According to PBE+D3(BJ), Sb substituting for Te (site 4 of 4) in WTe2 (Pmn21) (6.25% Sb) has a cell parameter a of 3.494 angstrom, a cell parameter along the b axis of 6.310 angstrom, a lattice parameter c of 13.33 angstrom, a mean dopant–neighbour distance over the 3 closest atoms of 2.809 angstrom and a per-atom volume change ΔV/V_0 of -1.161 %. At the MACE-MPA-0+D3(BJ) (machine-learned potential) level, HfGe2TiO8 (No. 82) shows an atomic volume of 10.0 Å³ per atom. At the r2SCAN meta-GGA level, FeNi3B4 (No. 38) shows a density of states within about 0.2 eV of the Fermi energy of 0.329 states/eV per atom, a spin polarization P close to the Fermi level of -17.44 % and a largest local spin magnetic moment μ_spin of 1.365 μB. According to r2SCAN meta-GGA, Li replacing Zn (LiZn) in kesterite-type Cu2ZnGeTe4 (1 in 5) (remark: doubtful) has a substitutional energy of -0.67 eV. At the DFT-LDA level, a sheet of ReSSe (P-3m1) (1 layer) (remark: doubtful: it includes the strain energy of another functional's geometry) shows an E_f of -0.26 eV per atom. At the HSE03 level, beta-thorium tetrachloride(110) (9.0 Å film) shows a calculated min. direct gap of 5.204 eV. According to DFT (PBEsol), KLiTa2O6 (No. 5) has a static k value of 12.6. At the r2SCAN meta-GGA level, rocksalt magnesium sulfide(001) (No. 225) (10.4 Å film) shows an ionization potential (IP) of 5.86 eV.